DFT-PBEsol run on TaW2Mo8 [C2/m], (110) surface, 8.3 Å film finished: computed band gap = 0.00 eV
PET-OMAD-S (machine-learned potential) run on Sn2CuAu [P-3m1, trigonal] finished: formation energy = -0.14 eV per atom